{"formula": "Al4 Co1 Cu2", "sg": "P4/mmm", "xc": "PBEsol", "density of states within about 0.2 eV of the Fermi level [states/eV per atom]": 0.413, "shear modulus (Hill average) [GPa]": 69.14, "Young's modulus (Hill average) [GPa]": 176.5, "elastic constant C11 [GPa]": 244.0, "elastic constant C12 [GPa]": 43.13, "elastic constant C13 [GPa]": 101.3}